{"formula": "near-interfacial V_O in an amorphous Al2O3/In3GaZn2O8 bilayer, both layers amorphous", "case": "3.9 Å from interface 1 in a-In3GaZn2O8, coordinated by 1 Ga, 2 In and 1 Zn", "xc": "TASK", "remark": "one site in one model; a metastable level in HSE06; the glass itself may hold the carrier; not converged with the cell's size; a charge may be bound only by the small cell; the same calculation in HSE06 missed its lab check", "transition level above valence band of amorphous In3GaZn2O8 (+1/0) [eV]": 1.40}